Calculated properties

Within r2SCAN+rVV10//rev-vdW-DF2, the reaction AlH3(N(CH3)3)* → AlH3* + N(CH3)3* on Al/Ni-terminated NiAl(110) precovered with 6.4 Cl per nm² (0.94 nm² cell) (remark: the same calculation in rev-vdW-DF2 missed its lab check on clean surfaces' barriers; the search may have missed a lower arrangement of the layer; only an estimate, as no saddle converged) is found to have a transition-state energy relative to the gas-phase reactant of -1.40 eV.